compound; symmetry; system; theory; remark; formation energy [eV/atom]; measured
HfPd6Ag; Cmmm; Cmmm order; DFT-PBEsol; doubtful: it relaxed to a cell whose proportions differ from the given one's by over 8%; -0.45; -
triclinic C16H22Br6F2As2Sn; P-1; -; optB86b-vdW; doubtful: it includes the strain energy of another functional's geometry; -0.25; -
Sn3Zn2Te5; R-3m; -; DFT-HSE06; doubtful: it includes the strain energy of another functional's geometry; -0.25; -
trigonal Nb2TiWC4; P3m1; -; DFT (LDA); -; -0.04; -
trigonal WTiSSe2Te; P3m1; -; rev-vdW-DF2; -; -0.72; -
trigonal Ir5NiCu4; P3m1; -; DFT-r2SCAN; -; 0.11; -
NbMoMgC; P-3m1; -; DFT-r2SCAN; -; -0.18; -
α-ZrSi; Pnma; -; MACE-MPA-0 (machine-learned potential); -; -0.95; formation enthalpy = -37 kcal/mol (FeB type, 298 K)